{"formula": "KSr2AcS4", "sg": "P2/m, monoclinic", "xc": "r2SCAN+rVV10", "effective electron mass m*e (∥ [101]) [mₑ]": 0.36, "me* along b [mₑ]": 0.36, "effective electron mass m*e (∥ [10−1]) [mₑ]": 2.8}
{"formula": "ordered Bi2Te1.5Se1.5", "sg": "Cm, monoclinic", "xc": "r2SCAN+rVV10", "me* along b [mₑ]": 0.12, "electron effective mass along c [mₑ]": 0.12, "electron effective mass m* parallel to the reciprocal axis a* [mₑ]": 0.38}
{"formula": "Tl2OsCl6", "sg": "C2/m, monoclinic", "xc": "r2SCAN+rVV10", "electron effective mass at 27° from the normal to the ab plane [mₑ]": 3.0, "effective electron mass m*e (∥ [10−1]) [mₑ]": 3.0, "me* along b [mₑ]": 8.2}
{"formula": "TlSr2NbO6", "sg": "P2_1/c, monoclinic", "xc": "r2SCAN meta-GGA", "electron effective mass at 11° from the normal to the ab plane [mₑ]": 0.40, "me* along b [mₑ]": 0.47, "electron effective mass me* at 11° from a [mₑ]": 0.53}
{"formula": "CuPSe4", "sg": "C2/c", "xc": "r2SCAN+rVV10", "electron effective mass me* at 3° from a [mₑ]": 0.50, "me* along b [mₑ]": 0.94, "electron effective mass at 3° from the normal to the ab plane [mₑ]": 2.4}
{"formula": "LiGa(NH2)4", "sg": "P2_1, monoclinic", "xc": "r2SCAN+rVV10", "me* along b [mₑ]": 0.44, "electron effective mass m* along a direction tilted 18° from the reciprocal axis a* [mₑ]": 0.45, "electron effective mass at 18° from the c axis [mₑ]": 0.51}
{"formula": "TeO3", "sg": "Pna2_1, orthorhombic", "xc": "r2SCAN meta-GGA", "effective electron mass in the a direction [mₑ]": 0.38, "me* along b [mₑ]": 0.40, "electron effective mass along c [mₑ]": 0.47}
{"formula": "Tl2InPuCl8", "sg": "P2/m, monoclinic", "xc": "r2SCAN+rVV10", "me* along b [mₑ]": 24, "effective mass of electrons at an angle of 2° to [10−1] [mₑ]": 36}
{"formula": "CaWO4", "sg": "Cmc2_1, orthorhombic", "xc": "r2SCAN meta-GGA", "effective electron mass in the a direction [mₑ]": 0.88, "electron effective mass along c [mₑ]": 1.4, "me* along b [mₑ]": 4.2}
{"formula": "NiTi4(PO4)6", "sg": "R-3, rhombohedral", "xc": "r2SCAN+U", "electron effective mass in the ab plane [mₑ]": 21, "electron effective mass along c [mₑ]": 28}
{"formula": "NiIrO4", "sg": "P2/c, monoclinic", "xc": "r2SCAN+U", "effective mass of electrons at an angle of 3° to [10−1] [mₑ]": 0.78, "effective mass of electrons at an angle of 4° to [101] [mₑ]": 3.8}
{"formula": "LiFeI4", "sg": "P-42c", "xc": "r2SCAN+U+rVV10", "electron effective mass in the ab plane [mₑ]": 8.1}